| Formula | Space group | System | Theory | Remark | Result | observed |
|---|---|---|---|---|---|---|
| short-circuited thin-film capacitor of (001)-oriented P4mm PbTiO3 contacted by the SrO planes of two SrNbO3(001) electrodes | - | 17 cation planes thick, ending in TiO2, cubic perovskite SrNbO3 strained to fit the film, abrupt single-domain model | PBEsol on r2SCAN+rVV10 geometries | not checked against measurements; sensitive to the k-mesh; carriers spilled into the film in r2SCAN+rVV10, so barriers and fields reflect a pinned band edge, not the interface | out-of-plane electric field in the film (negative when opposite to the polarization) -1.6 MV/cm | - |
| low-density non-crystalline InGaZnO4 (mass density 5.53 g/cm³) | - | O atom (bonded to 1 In, 1 Ga and 1 Zn; 2.96 Å from the defect) at an O vacancy (charge 0; the missing O was bonded to 2 In, 1 Ga and 1 Zn; nearest metals Ga at 1.4 Å, Zn at 1.6 Å, In at 2.5 Å, In at 2.9 Å and Ga at 3.1 Å) | LAK on r2SCAN geometries | such values missed their lab check; a learned potential made the glass | ¹⁷O QCC (C_Q) 5.20 MHz | - |
| gaseous WH6⁻ | - | doublet, anion of: tungsten hexahydride | ωB97X-D3(BJ) | - | distance from the W centre to the nearest ligand H atom 1.737 Å; longest W–H distance from the central atom to a ligand 1.783 Å; min ∠H-W-H 67 deg; largest angle subtended at W by two H atoms 150 deg | - |
| clean (100) facet of TiN | - | ordered monolayer of the carboxylic acid C13H26O2 (R-COOH → RCOO* + ½ H2, R = dodecyl), 3.2 molecules per nm², 2 per cell | r2SCAN+rVV10 on rev-vdW-DF2 geometries | not checked against measurements | reaction energy per molecule relative to the uncoated surface and gas-phase molecules (negative = favorable) -3.39 eV; work function of the bare surface 2.79 eV | - |
| a-SiO2 | - | reaction Si-O + CH3OH → Si-OCH3 + H-O of one molecule with one Si-O bond, at one 1.61 Å bond picked as typical, with the attacked Si bonded to 4 O, and the leaving O to 2 Si at an angle of 158° to the bond | rev-vdW-DF2 on r2SCAN+rVV10 geometries | the same calculation in r2SCAN+rVV10 missed its lab check on reaction energies; a learned potential made the glass | energy of the product minus that of the free molecule plus the empty glass 0.49 eV | - |
| Ge | - | substitutional Ru, neutral, 1e20 defects/cm³ | HSE06 (partly with r2SCAN force constants) + T-matrix and Boltzmann transport | the same calculation in r2SCAN missed its lab check; from a small supercell, whose images affect the defect strongly | lattice thermal conductivity at 300 K with a boundary scattering length of 20 nm 7.43 W m-1 K-1; lattice thermal conductivity at 300 K with a boundary scattering length of 100 nm 15.2 W m-1 K-1; lattice thermal conductivity at 300 K with a boundary scattering length of 1000 nm 28.0 W m-1 K-1 | - |
| the Σ25 (534)[11-2] symmetric tilt grain boundary in CsCl-type IrAl | - | - | r2SCAN | - | r_max of interstitial sites (site centre to nearest nucleus) 2.11 Å | - |
| orthorhombic Ni2Si (102) surface | Pnma | outer planes as cut: Si/Ni/Ni/Ni2 at depths of 0.0/0.2/0.7/1.1 Å, axes: 5.0 × 3.7 × 7.0 Å | RPBE//rev-vdW-DF2 | not checked against measurements | work function φ 4.7 eV | Ni2Si (Pnma): work function 4.9 eV |
| the gas-phase ion-pair formation e⁻ + ZnEt(CF3) → ZnEt⁺ + CF3⁻ + e⁻ | - | - | B2GP-PLYP-D3(BJ)//ωB97X-D3(BJ) | not checked against measurements | thermodynamic threshold energy at 0 K 8.36 eV | - |
| Mg_4 on graphene | - | lowest heaped or upright form | r2SCAN+rVV10 | - | d_min(Mg-Mg) in the cluster 3.05 Å; minimum distance to surface C atoms 3.85 Å; cluster net charge from Bader analysis 0.13 e; net spin magnetization of the cluster by Hirshfeld partitioning 0.0 Bohr magnetons; E_adh, frozen free-cluster reference (positive = bound) 0.39 eV | - |
| gas-phase dissociation AlH(OEt) → Al(OEt) + H | - | - | CCSD(T)//ωB97X-D3(BJ) | not checked against measurements | bond cleavage energy at 0 K 1.42 eV | - |
| Cl-terminated Si(001)-(2×1) | - | reaction SiH4(g) + Cl* → H* + SiH3Cl(g) (exchange with a surface group; the two bonds swap partners) at a surface Ge atom next to Si, 2.36 nm² cell | transition-state theory on ωB97M-V//r2SCAN+rVV10 with a CCSD(T) cluster correction | not checked against measurements; other bonds change too | log rate (base 10, s⁻¹ per free site) with the gas at 1 Torr as the initial state, at 400 °C -7.4; log rate (base 10, s⁻¹ per free site) with the gas at 1 Torr as the initial state, at 600 °C -5.0; log rate (base 10, s⁻¹ per free site) with the gas at 1 Torr as the initial state, at 800 °C -3.5; log rate (base 10, s⁻¹ per free site) with the gas at 1 Torr as the initial state, at 1000 °C -2.4 | - |